Simulation summary

r2SCAN meta-GGA run on tetragonal BaMg₂H₆ (P4/mmm) finished: density of states effective mass for electrons = 0.40 m0, effective density of states at the conduction band edge at 300 K = 6.5e+18 cm^-3, gap to the next-higher conduction band = 1.02 eV, m_h = 0.72 m0, m*_DOS,h = 1.3 m0, effective density of states for holes at T = 300 K = 3.7e+19 cm^-3
r²SCAN+U+rVV10 run on monoclinic RbNaMnBr₄ (P2₁/m) finished: density of states effective mass for electrons = 0.40 m0, effective density of states at the conduction band edge at 300 K = 6.3e+18 cm^-3, energy offset of the next same-spin conduction band = 0.30 eV, m_h = 1.5 m0, m*_DOS,h = 5.8 m0, effective density of states for holes at T = 300 K = 3.5e+20 cm^-3